DFT results

Task: estimate the DFT-HSE06 result for Sc₂KF₇ in No. 65.
Answer: calculated E_gap 8.31 eV

Q: What does DFT-r2SCAN give for LiSc2BeC4 in Immm?
A: The formation energy from the elements is -0.19 eV atom⁻¹.